DFT results

Crystal	Space group	Method	Remark	Mixing energy relative to MgZr₃O and ZnZr₃O in the Pm3̄m structure [meV atom⁻¹]
MgZnZr₆O₂	Fm3̄m, No. 225	MACE-MPA-0 (machine-learned potential)	doubtful: the cell and its end members may not have kept one structure	13.93